Calculated properties

Ga3Ba12O4(100) surface in Im-3, outermost layer 2 Ba, subsurface 2 Ba and 4 O and, on the other side, outermost layer Ba4Ga3, subsurface 2 Ba / r2SCAN+rVV10 / avg. surface energy γ_s: 0.55 J m⁻² / mean direction-averaged surface stress (tensile positive): 0.7 N/m
matsubaraite (Ti5Sr4Si4O22) in C2/m, (20-1)-oriented surface, outermost layer half a plane of O, subsurface Sr and O, from the bulk band edges / DFT-r2SCAN / ionization potential: 5.51 eV